Simulation summary

When a rhombohedral KLi2AsBr6(10-10) slab (No. 148) (film thickness 7.7 Å) is calculated with TASK, the electron affinity χ is 4.73 eV.

When a tetragonal Sc4WRu5(110) slab (No. 123) (film thickness 8.9 Å) is calculated with r2SCAN, the E_vac − E_F is 4.17 eV.

We ran PBEsol on a neutral N vacancy (site 4 of 5) in Ga3Al3N5P (Pm) (24-atom cell, from the pure elements) and found that its defect formation enthalpy ΔH_f is 3.03 eV.

We ran PBEsol on a neutral Sn vacancy (site 4 of 4) in Sn4GeSi9 (Cm) (42-atom cell) (remark: doubtful: a label or description may not fit the structure that was computed) and found that its electronic density of states near the Fermi level (within about 0.4 eV) is 0.197 states/eV per atom.

We ran r2SCAN on an orthorhombic Co2Pd6Ni(100) slab (No. 69) (film thickness 7.6 Å) and found that its E_vac − E_F is 4.82 eV.

We ran HSE06 on cubic CaYAuSn (No. 216) and found that its calculated E_gap is 0.00 eV.

We ran HSE06 on InAl2Sb3 (Cc) and found that its calculated E_gap is 1.58 eV.

We ran PBEsol on a neutral Ni vacancy (site 1 of 5) in MoFeNi14 (P4/mmm) (32-atom cell) and found that its average nearest-neighbor outward relaxation at the defect site is -0.022 Å and its maximum displacement of a host atom from its unrelaxed position is 0.038 Å.